DFT (r2SCAN) gives the Mg-Mn-Rh compound MgMn$_{4}$Rh$_{5}$ [P4/mmm, #123] a bulk modulus of 167 GPa.
DFT (r2SCAN) gives HoNi2Si2 [I4/mmm] a bulk modulus of 150 GPa.
DFT (r2SCAN) predicts that lanthanum silver tin silicide (LaAg$_{2}$SnSi) [I4mm, #107] has a bulk modulus of 84 GPa.
DFT (r2SCAN) gives the Mg-Fe-Rh compound Mg$_{4}$FeRh$_{5}$ [P4/mmm, #123] a bulk modulus of 141 GPa.
DFT (r2SCAN) predicts that the Hf-Co-Ga compound HfCo$_{4}$Ga$_{3}$ [P4/mmm, #123] has a bulk modulus of 168 GPa.
DFT (r2SCAN) gives the Ca-Pt-Ga compound CaPt$_{2}$Ga$_{2}$ [P4/nmm, #129] a bulk modulus of 119 GPa.
DFT (r2SCAN) predicts that Ca5MgGa6 [Immm] has a bulk modulus of 44 GPa.
r2SCAN+rVV10 gives C$_{3}$H$_{10}$Br$_{3}$HgN [P2$_{1}$/c, #14] a bulk modulus of 11 GPa.
DFT (r2SCAN) gives the La-Mg-Ni compound La$_{12}$MgNi$_{6}$ [Im$\bar{3}$, #204] a bulk modulus of 37 GPa.
DFT (r2SCAN) predicts that LaO$_{3}$ [Cmcm, #63] has a bulk modulus of 98 GPa.
DFT (r2SCAN) gives nickel gallium silicide (Ni$_{8}$GaSi$_{2}$) [C2/m, #12] a bulk modulus of 193 GPa.
DFT (r2SCAN) gives the W-Ir compound WIr$_{8}$ [I4/mmm, #139] a bulk modulus of 372 GPa.
DFT (r2SCAN) gives the Sr-La-Mg-Zn compound SrLaMgZn [F$\bar{4}$3m, #216] a bulk modulus of 32 GPa.
DFT (r2SCAN) gives scandium titanium tin nitride (Sc$_{3}$TiSn$_{2}$N$_{2}$) [P3m1, #156] a bulk modulus of 126 GPa.
r2SCAN+U gives MgFe3Cr8O16 [P-4m2] a bulk modulus of 191 GPa.
DFT (r2SCAN) predicts that the La-Ni-Ga compound La$_{3}$Ni$_{2}$Ga$_{2}$ [Pbcm, #57] has a bulk modulus of 66 GPa.